{"compound": "PdAu₅Sn₂", "space_group": "Pmm2", "method": "PET-OMat-S (machine-learned potential)", "heat of formation [eV per atom]": -0.16}
{"compound": "TaSi2C3", "space_group": "Cm", "method": "DFT-PBEsol", "heat of formation [eV per atom]": 0.52}
{"compound": "Sr₄In₂PN", "space_group": "Amm2", "method": "MACE-MPA-0 (machine-learned potential)", "heat of formation [eV per atom]": -0.60}
{"compound": "MnCoNi₆", "space_group": "P4/mmm", "method": "PET-OMat-S (machine-learned potential)", "heat of formation [eV per atom]": -0.05}
{"compound": "BaNi₂AsBi", "space_group": "I4mm", "method": "DFT-PBEsol", "heat of formation [eV per atom]": -0.48}
{"compound": "MgGeSn2O6", "space_group": "R3", "method": "DFT-PBE", "heat of formation [eV per atom]": -1.66}
{"compound": "BiSb", "space_group": "P6₃mc", "method": "MS2", "heat of formation [eV per atom]": 0.19}
{"compound": "GeGa2Sb2Te7", "space_group": "P3m1", "method": "PET-MAD-S 1.6 (machine-learned potential)", "remark": "doubtful: it includes the strain energy of another functional's geometry", "heat of formation [eV per atom]": -0.16}